Simulation summary

Task: estimate the PET-OMat-S (machine-learned potential) result for Li$_{2}$Ge$_{2}$AsP (Pm) (remark: doubtful: the cell and its end members may not have kept one structure).
Answer: excess enthalpy over a mechanical mixture of R3m LiGeP and R3m LiGeAs 3.751 meV per atom